| compound | space group | case | theory | remark | result |
|---|---|---|---|---|---|
| C15 Laves phase Pd₂Ba | Fd-3m, No. 227 | (001) biaxial strain, ε = +2.4% | RPBE | - | energy relative to the unstrained structure 4.966 meV atom⁻¹; average in-plane stress (σxx + σyy)/2 (tensile > 0) 1.434 GPa |
| B3 magnesium sulfide | - | ε = +1.5% along [111], all other strain components zero | r²SCAN | - | energy relative to the unstrained structure 1.393 meV atom⁻¹; stress along the uniaxial loading direction (positive for tension) 1.525 GPa |
| ZrTiBa₂O₆ | P4/mmm, No. 123 | -1% uniaxial strain parallel to [100] | PBEsol | - | energy relative to the unstrained structure 1.219 meV atom⁻¹; stress along the uniaxial loading direction (positive for tension) -2.675 GPa |
| demicheleite-(Br) (bismuth sulfobromide) | - | +2.4% uniaxial strain parallel to [001] | PET-OMAD-S+D3(BJ) (machine-learned potential) | - | energy relative to the unstrained structure 1.079 meV atom⁻¹; stress along the uniaxial loading direction (positive for tension) 0.592 GPa |
| Ti3CrCN3 | Cm | -1% uniaxial strain along [001] | CHGNet 0.3.0 (machine-learned potential) | - | energy relative to the unstrained structure 0.491 meV atom⁻¹; stress along the uniaxial loading direction (positive for tension) -1.727 GPa |
| Al₈CuRh₂Ti | Cmmm, No. 65 | +1.5% uniaxial strain parallel to [001] | PET-OMAD-S (machine-learned potential) | - | energy relative to the unstrained structure 2.396 meV atom⁻¹; stress along the uniaxial loading direction (positive for tension) 2.833 GPa |
| Ga3AlP2As2 | Amm2 | +2.4% uniaxial strain along [010] | PBEsol+D3(BJ) | doubtful: it includes the strain energy of another functional's geometry | energy relative to the unstrained structure 10.51 meV atom⁻¹ |
| sulvanite-type copper tantalum selenide | - | +1.6% uniaxial strain parallel to [111] | PET-OMat-S (machine-learned potential) | - | energy relative to the unstrained structure 0.735 meV atom⁻¹; stress along the uniaxial loading direction (positive for tension) 0.648 GPa |
| Sc₂Ge₂Te₅ | P-3m1, No. 164 | ε = +3% along [1-100], all other strain components zero | PBEsol0 | doubtful: it includes the strain energy of another functional's geometry | energy relative to the unstrained structure 12.10 meV atom⁻¹ |
| C54-titanium disilicide | - | -1% uniaxial strain parallel to [001] | MACE-MPA-0 (machine-learned potential) | - | energy relative to the unstrained structure 1.492 meV atom⁻¹; stress along the uniaxial loading direction (positive for tension) -3.417 GPa |
| GaInY₂O₆ | P-6m2, No. 187 | +2% uniaxial strain parallel to [1-100] | PET-OMat-S+D3(BJ) (machine-learned potential) | - | energy relative to the unstrained structure 2.565 meV atom⁻¹; stress along the uniaxial loading direction (positive for tension) 3.013 GPa |
| GaInN₂ | Cm, No. 8 | ε = +1.6% along [100], all other strain components zero | PBE | - | energy relative to the unstrained structure 2.509 meV atom⁻¹; stress along the uniaxial loading direction (positive for tension) 3.772 GPa |
| ScGaCu₂O₄ | P-3m1, No. 164 | [11-20], [0001] shear strain component = +1.8% | PET-OMAD-S (machine-learned potential) | - | energy relative to the unstrained structure 0.224 meV atom⁻¹; shear stress τ 0.311 GPa |
| AgNbO₃ (silver niobate) | Cmcm, No. 63 | +1% uniaxial strain parallel to [001] | PET-OMAD-S (machine-learned potential) | - | energy relative to the unstrained structure 1.019 meV atom⁻¹; stress along the uniaxial loading direction (positive for tension) 2.744 GPa |
| NiCo₂Si₆ | I4/mmm, No. 139 | (001) biaxial strain, ε = -1% | PET-OMat-S (machine-learned potential) | - | energy relative to the unstrained structure 1.472 meV atom⁻¹; average in-plane stress (σxx + σyy)/2 (tensile > 0) -1.840 GPa |
| AlSc₂Y₂N₅ | Cm, No. 8 | -3.6% uniaxial strain parallel to [100] | PET-MAD-S 1.6+D3(BJ) (machine-learned potential) | - | energy relative to the unstrained structure 17.36 meV atom⁻¹; stress along the uniaxial loading direction (positive for tension) -13.04 GPa |
| Hf2ZrS6 | P-3m1 | +1.5% uniaxial strain along [1-100], other dimensions held | r²SCAN+D3(BJ) | - | energy relative to the unstrained structure 2.306 meV atom⁻¹; stress along the uniaxial loading direction (positive for tension) 2.169 GPa |
| Ge₃Si₅ | Amm2, No. 38 | ε = -2.4% along [010], all other strain components zero | PBEsol | - | energy relative to the unstrained structure 6.725 meV atom⁻¹; stress along the uniaxial loading direction (positive for tension) -4.308 GPa |
| Cu2ZnSnS4 | I-42m | +1.6% uniaxial strain along [001], other dimensions held | PBEsol | - | energy relative to the unstrained structure 1.406 meV atom⁻¹; stress along the uniaxial loading direction (positive for tension) 1.643 GPa |
| CdCu₂SiSe₄ | I-4, No. 82 | (001) biaxial strain, ε = -1.2% | PET-OMAD-S (machine-learned potential) | - | energy relative to the unstrained structure 1.283 meV atom⁻¹; average in-plane stress (σxx + σyy)/2 (tensile > 0) -0.787 GPa |
| Pu2C3-type yttrium sesquicarbide | - | (001) biaxial strain, ε = +0.75% | SevenNet-0 (machine-learned potential) | - | energy relative to the unstrained structure 1.100 meV atom⁻¹; average in-plane stress (σxx + σyy)/2 (tensile > 0) 1.655 GPa |
| α-NaS | P-62m | -2% biaxial strain in the (0001) plane | PET-OMAD-S+D3(BJ) (machine-learned potential) | - | energy relative to the unstrained structure 4.040 meV atom⁻¹; average in-plane stress (σxx + σyy)/2 (tensile > 0) -1.570 GPa |
| YReRu2Si2 | Cmmm | -1% uniaxial strain along [100] | SevenNet-0 (machine-learned potential) | - | energy relative to the unstrained structure 0.663 meV atom⁻¹; stress along the uniaxial loading direction (positive for tension) -1.299 GPa |
| PtCoFe₆ | P4/mmm, No. 123 | (001) biaxial strain, ε = +0.5% | EAM (force field) | - | energy relative to the unstrained structure 0.391 meV atom⁻¹; average in-plane stress (σxx + σyy)/2 (tensile > 0) 1.087 GPa |